[r2SCAN+rVV10] T-phase (P4mm) KNbO3 (001) layer between two grounded Au (001) contacts, 17 cation planes thick, ending in NbO2, fcc Au strained to fit the film, abrupt single-domain model, at the interface that the polarization points away from (remark: not checked against measurements): number of contacts from film Nb to electrode Au, normalized by interface area = 6.3 per nm², smallest interatomic separation between film-side Nb and electrode-side Au = 2.97 Å, mean interfacial bond length between film Nb and electrode Au = 2.97 Å